Q: What does r2SCAN+rVV10 give for a freestanding Hf₀.₅Zr₀.₅O₂ membrane with (011) faces and 8 cation layers, derived from the polar oIII polymorph (Pca2_1) (-1.5% in-plane biaxial strain, no adsorbates, polar axis along [001], Hf and Zr on alternating planes) (remark: not checked against measurements; it may have no barrier to the lower form; only metastable)?
A: The separation of cation layers 7 and 8 (layer 1 at the face with positive polarization charge) is 1.505 Å.